When NaP$_3$ (space group C222$_1$, no. 20) is calculated with r2SCAN, the density is 1.99 g/cm³, the energy above competing phases is 97 meV/atom and the cohesive energy is 3.06 eV/atom.